- cubic CdSe(100) grown on Cu2ZnGeTe4(100), coincidence cell 2: r2SCAN+rVV10 work of separation W_sep 1.53 J/m², smallest cross-interface atomic separation 2.38 Å, interfacial dipole 0.744 eV
- In0.1875Ga0.8125As0.1875Sb0.8125/In0.125Al0.875As on InP(001): HSE06 + spin-orbit coupling barrier height for electrons going from the first layer to the second layer 0.103 eV, barrier height for holes going from the first layer to the second layer 1.14 eV, calculated band gap of the first layer 0.438 eV, calculated band gap of the second layer 1.68 eV
- ZnSe(110) on top of CuAlSe2(110): r2SCAN+rVV10 with HSE06 band edges barrier height for holes going from the film to the substrate -0.479 eV, barrier height for electrons going from the substrate to the film -0.447 eV
- tetragonal YCuGa3 (I4mm): r2SCAN atomic volume 17.6 A^3/atom
- Ni(001) on ZnO(10−10) (wurtzite structure): r2SCAN+rVV10 (remark: this method failed a lab check: a work of adhesion's change between two substrates) work of separation W_sep 2.19 J/m², metal–substrate work of adhesion Wa (not exceeding 2σ_metal) 2.19 J/m², contact angle 104 deg
- Cd0.5Zn0.5S/Ge0.90625Si0.09375 on a (110) GaAs substrate: HSE06 + spin-orbit coupling barrier height for holes going from the first layer to the second layer -2.04 eV, calculated band gap of the first layer 2.54 eV, calculated band gap of the second layer 0.745 eV
- LuNbO4(010) on top of PtS(112), coincidence cell 2: r2SCAN+rVV10 with HSE06 band edges barrier height for holes going from the film to the substrate -3.17 eV, barrier height for electrons going from the substrate to the film 0.466 eV
- La3Ba in contact with a-SiO2: r2SCAN with HSE06 band edges (remark: a learned potential made the glass; doubtful) p-type Schottky barrier 6.27 eV